Calculated properties

We ran harmonic transition-state theory on r2SCAN+rVV10//rev-vdW-DF2 on the surface reaction Al(C$_2$H$_5$)$_3$_ads → Al(C$_2$H$_5$)$_2$_ads + C$_2$H$_5$_ads at the Al/Ni-terminated (110) surface of NiAl (remark: the same calculation in rev-vdW-DF2 missed its lab check on barriers) and found that its log10 of the forward rate constant in s⁻¹ (200 °C) is 11.3, its log10 of the forward rate constant in s⁻¹ (300 °C) is 11.7, its log10 of the forward rate constant in s⁻¹ (400 °C) is 11.9, its log10 of the backward rate constant in s⁻¹ (300 °C, per site at unit coverages) is 9.6 and its log10 of the reaction probability per collision from the gas (300 °C) is 0.0.
When MoO$_2$Cl$_2$* dissociation to MoO$_2$Cl* + Cl* on O/Mo(110) with 10.7 O atoms/nm² (1.12 nm² of surface per periodic cell) is calculated with harmonic transition-state theory on RPBE//rev-vdW-DF2 (remark: the layer rearranges into a higher form than its reference, and a lower one may exist; an adsorbed state may be short-lived; it may split as it lands; the layer has a lower arrangement that the search missed; the barrier may be far too high, as the path may not begin at the reactant's lowest pose; no saddle was found on the path; may be too fast, as any rise to the separated fragments isn't counted), the log10 of the forward rate constant in s⁻¹ (200 °C) is 0.6, the log10 of the forward rate constant in s⁻¹ (300 °C) is 2.8 and the log10 of the forward rate constant in s⁻¹ (400 °C) is 4.3.
We ran harmonic transition-state theory on rev-vdW-DF2 on the reaction Ru(acac)3* → Ru(CH3C(O)CHC(CH2)O)(acac)2* + H* on Ru(0001) precovered with 7.5 H per nm² (1.59 nm² cell, acac: acetylacetonate) (remark: this method missed its lab check on clean surfaces' barriers; may be too fast, as any rise to the separated fragments isn't counted) and found that its log10 of the forward rate constant in s⁻¹ (200 °C) is 12.4, its log10 of the forward rate constant in s⁻¹ (300 °C) is 12.5 and its log10 of the forward rate constant in s⁻¹ (400 °C) is 12.6.
We ran harmonic transition-state theory on RPBE//rev-vdW-DF2 on the reaction Rh(cod)(Cp)* → Rh(cod)* + (Cp)* on Rh(111) precovered with 5.1 H per nm² (1.57 nm² cell, cod: 1,5-cyclooctadiene) (remark: the path may rise further; only an estimate, as no saddle converged; may be too fast, as any rise to the separated fragments isn't counted; the reactant is unbound in this method, so this means little) and found that its log10 of the forward rate constant in s⁻¹ (200 °C) is 3.2, its log10 of the forward rate constant in s⁻¹ (300 °C) is 4.8 and its log10 of the forward rate constant in s⁻¹ (400 °C) is 6.0.